First-principles data

tetragonal ZrO₂ | PBE (remark: doubtful) | hole mass (harmonic mean over directions): 1.450 m_e
GaAl₅P₆ (space group Cm, no. 8), neutral aluminum-site vacancy (site 3 of 5), relative to the pure elements, supercell of 36 atoms | LDA (remark: doubtful: it includes the strain energy of another functional's geometry) | formation energy: 5.42 eV